Calculations on Li₄Al₃Ge₃O₁₂Cl (P-43n, cubic) with r²SCAN yield an electric field gradient asymmetry η at the germanium nucleus of 0.00, an absolute value of the nuclear quadrupole coupling constant of germanium of 1.96 MHz, a position of the highest-frequency peak in the germanium NQR spectrum of 0.327 MHz, an electric field gradient (EFG) Vzz at oxygen nuclei of 8.75 ×10²¹ V/m², an electric field gradient asymmetry η at the oxygen nucleus of 0.51 and an absolute value of the nuclear quadrupole coupling constant of oxygen of 5.42 MHz.